DFT results

| Crystal | Symmetry | System | Theory | Remark | Result |
|---|---|---|---|---|---|
| ZnCd<sub>4</sub>O<sub>5</sub> | R3m, No. 160 | - | the study of doping limits (r²SCAN+rVV10, against HSE06's band edges) | - | n-type doping limit below the conduction-band bottom -2.18 eV; p-type doping limit above the valence-band top 0.68 eV |
| Ir<sub>2</sub>AlO<sub>6</sub> | P4<sub>2</sub>/mnm, No. 136 | - | r2SCAN | - | formation energy -1.58 eV per atom |
| Ti<sub>2</sub>Hf<sub>2</sub>N<sub>3</sub>(31-1) slab | C2/m, No. 12 | - | r2SCAN | on (31−1), with the saddle 0.57 eV below the gas | barrier to splitting gaseous H2O in r2SCAN 0.00 eV |
| Cs<sub>2</sub>SiB<sub>4</sub>O<sub>9</sub> | C2, No. 5 | V<sub>O</sub><sup>×</sup> | r2SCAN | - | change of the net moment by a vacancy 0.00 μB |
| MgCr2S4 | Fd-3m | - | r2SCAN | - | bulk modulus 88 GPa |
| PdNiTe | Pnma, No. 62 | - | r2SCAN | - | volume 16.6 Å³ per atom |
| Cd<sub>2</sub>OSe | I-42d, No. 122 | - | HSE06 | - | formation energy -0.83 eV per atom |
| GaMgNd | P-62m, No. 189 | - | r2SCAN | - | formation energy -0.56 eV per atom |